DFT results

Formula; System; Method; Remark; Thermodynamic charge-state transition energy (0/-1) from the valence band top of Si0.75Ge0.25 [eV]; Thermodynamic charge-state transition energy (-1/-2) from the valence band top of Si0.75Ge0.25 [eV]
Au on Si's site with added H near the interface of SiO2 on Si0.75Ge0.25(001) strained to Si; 3.6 Å into the Si0.75Ge0.25 from interface 1; TASK; "one site in one model; not checked against measurements"; 0.20; 0.73